Calculated properties

## fcc barium metal, r2SCAN-relaxed structure
r2SCAN with spin–orbit coupling + Boltzmann transport with a constant mean free path results
remark: the same calculation in r2SCAN missed its lab check; the lattice has imaginary phonons at 295 K in one or more functionals
ordinary Hall coefficient for ω_cτ ≪ 1 at 295 K (R_H < 0 for electrons): 28.3 ×10⁻¹⁰ m³/C

## cubic cobalt metal [Fm-3m, No. 225], freestanding 0.73 nm (110) film, thickness of 6 atomic planes
DFT (PBEsol) results
geometry-optimised interlayer separation (layers 1 and 2 from the top): 1.054 Å
geometry-optimised interlayer separation (layers 2 and 3 from the top): 1.278 Å
geometry-optimised interlayer separation (layers 3 and 4 from the top): 1.213 Å

## added hydrogen atom in amorphous TaN, ensemble average over cells, strongest binding site half occupied when equilibrated with ideal H2 gas
RPBE on rescaled r2SCAN geometries results
remark: not checked against measurements; a learned potential made the glass
log₁₀(p/bar) of the gas at 25 °C: 2.3
log₁₀(p/bar) of the gas at 100 °C: 3.2
log₁₀(p/bar) of the gas at 400 °C: 4.9

## Br* on Si-terminated Mo3Si(110) (* = surface-bound atom)
rev-vdW-DF2 results
nearest surface Si distance from adsorbate Br: 2.46 Å
nearest surface Mo distance from adsorbate Br: 2.79 Å